With PBEsol on HSE06 geometries, we obtain for a N self-interstitial in wurtzite GaN (P6₃mc) (charge 0, spin 1/2, about Cs symmetry, nucleus: Ga with 4 N at 1.97 to 2.07 Å, 3.41 Å from the atom with the most spin) (remark: the isotropic part lacks core polarization) an isotropic hyperfine parameter a(⁶⁹Ga) of -17.9 MHz and a ⁶⁹Ga anisotropic hyperfine parameter b (A∥ = a + 2b) of 0.23 MHz.